Q: What does r2SCAN meta-GGA give for fluorite-type tin dioxide (Fm3̄m, no. 225) (remark: doubtful: two programs disagree under PBEsol)?
A: The calculated bandgap energy is 0.79 eV.
In the lab, SnO2 (P42/mnm) shows a band gap of 3.5 eV (approximate).

Task: estimate the revTPSS result for hexagonal silicon pyrophosphate (P6₃/m, no. 176).
Answer: calculated bandgap energy 6.22 eV